DD-RSH-CAM with spin-orbit coupling gives ScIn3Se6 [R3] a calculated excess of the least direct gap over the band gap by DD-RSH-CAM of 0.09 eV. DD-RSH-CAM with spin-orbit coupling predicts that Ta2MgO6 [P-31m] has a calculated excess of the least direct gap over the band gap by DD-RSH-CAM of 0.27 eV. DD-RSH-CAM with spin-orbit coupling predicts that CdZn2F6 [P42/mnm] has a calculated excess of the least direct gap over the band gap by DD-RSH-CAM of 0.15 eV. DD-RSH-CAM with spin-orbit coupling predicts that Sr3V2O8 [R-3m] has a calculated excess of the least direct gap over the band gap by DD-RSH-CAM of 0.23 eV. DD-RSH-CAM predicts that beta-AlLi5O4 has a calculated excess of the least direct gap over the band gap by DD-RSH-CAM of 0.04 eV. DD-RSH-CAM with spin-orbit coupling predicts that beta-Ga2Se3 [Cc] has a calculated excess of the least direct gap over the band gap by DD-RSH-CAM of 0.00 eV. DD-RSH-CAM with spin-orbit coupling predicts that alpha-SeO2 has a calculated excess of the least direct gap over the band gap by DD-RSH-CAM of 0.32 eV. DD-RSH-CAM with spin-orbit coupling predicts that Bi3O4I [P4/mmm] has a calculated excess of the least direct gap over the band gap by DD-RSH-CAM of 0.30 eV. DD-RSH-CAM with spin-orbit coupling gives Ca2WTeO8 [P2/c] a calculated excess of the least direct gap over the band gap by DD-RSH-CAM of 0.00 eV. DD-RSH-CAM predicts that Be2PN3 [Cmc2_1] has a calculated excess of the least direct gap over the band gap by DD-RSH-CAM of 0.13 eV. DD-RSH-CAM with spin-orbit coupling gives Al2Te3 [Cc] a calculated excess of the least direct gap over the band gap by DD-RSH-CAM of 0.23 eV. DD-RSH-CAM gives wurtzite-derived BeSiN2 a calculated excess of the least direct gap over the band gap by DD-RSH-CAM of 0.17 eV.